Calculated properties

HSE06 hybrid DFT predicts that monoclinic Si$_{7}$N$_{9}$ in #11 has a calculated smallest valence-to-conduction band separation at the same k-point of 2.68 eV.

r2SCAN's bands fitted to HSE06's (with spin-orbit coupling) gives Ag2ZnSiTe4 in I-42m (temperature: 600, bands: hse06, carriers: holes, doping: 19) a SOC-included HSE06 gap of the input bands of 0.72 eV.

HSE06 hybrid DFT predicts that rhombohedral Y$_{2}$CoIrH$_{12}$ in #166 has a calculated bandgap energy of 2.54 eV.

r2SCAN meta-GGA gives γ'-MoC in #194 a heat of formation of 0.07 eV atom⁻¹. Experiment gives MoC (simple hexagonal, P-6m2) a formation enthalpy of -8.4 kJ/mol (298 K).

r2SCAN meta-GGA gives hexagonal Ca$_{2}$MgSiF$_{2}$(10-10) surface in #194 an E$_{vac}$ − E$_{VBM}$ of 2.84 eV.

r2SCAN meta-GGA predicts that orthorhombic RbTcN$_{2}$ in #64 has a heat of formation of -0.33 eV atom⁻¹.

r2SCAN+U predicts that rhombohedral Mg$_{6}$VO$_{7}$ in #148 (temperature: 300, grain: 20) (remark: without scattering by spins) has a lattice thermal conductivity along the most conductive direction at 300 K (BTE, r2SCAN+U) of 27.39 W m⁻¹ K⁻¹, a κ$_{l}$,avg (300 K, isotopically pure, BTE, r²SCAN+U) of 28.89 W m⁻¹ K⁻¹, a lattice thermal conductivity along the a axis at 300 K from the Boltzmann transport equation with r2SCAN+U of 27.28 W m⁻¹ K⁻¹, a r2SCAN+U phonon thermal conductivity in the b direction at 300 K from the Boltzmann transport equation of 27.28 W m⁻¹ K⁻¹ and a phonon thermal conductivity in the c direction at 300 K from the BTE with r2SCAN+U force constants of 27.39 W m⁻¹ K⁻¹.

an optimally tuned hybrid (PBE-based, with a spin-orbit correction) gives monoclinic K$_{2}$Mg$_{3}$Te$_{4}$ in #6 a calculated direct–fundamental bandgap difference (optimally tuned hybrid functional) of 0.00 eV.

HSE06 hybrid DFT gives orthorhombic Cu$_{3}$O$_{2}$ in #65 a magnetic moment of 0.00 μB/atom.

r2SCAN+rVV10 gives PbCdSiS4 in Fdd2 a compression modulus of 39 GPa.

r2SCAN meta-GGA predicts that cubic MgSc$_{7}$S$_{8}$ in #225 has a ρ of 3.50 g/cm3, a formation energy ΔE$_{cp}$ relative to the most competing phases of 44 meV atom⁻¹, a cohesive energy per atom of 5.37 eV atom⁻¹ and a density of states at the Fermi energy of 0.53 per eV per atom.

r2SCAN+rVV10 predicts that trigonal Li$_{3}$YSb$_{2}$(01-12) surface in #164 has a surface energy of 0.74 J/m².